Task: estimate the DFT-HSE06 result for H interstitial defect in amorphous InGaZnO₄, cooling rate = 3 K/ps (realization no. 6 of the 168-atom cell) (remark: a learned potential made the glass; not checked against measurements; the RPA puts such levels lower in energy).
Answer: thermodynamic transition level (+1/-1) below EC (most favorable site per charge state, only hydride configurations at q = -1) -1.04 eV and Ec − E(+1/-1), lowest-energy site for each charge state -0.71 eV